| Formula | Space group | System | Theory | Result |
|---|---|---|---|---|
| BaRu2O6 (barium ruthenium oxide) | Pbam | - | r2SCAN + spin-orbit coupling | magnetic anisotropy constant 0.36 MJ/m³; magnetic anisotropy energy 0.13 meV per magnetic atom |
| rhombohedral LaAlO3 | R-3c | Hf on Al's site next to N on O's site | r2SCAN | transition level above valence band (+2/0) 0.57 eV |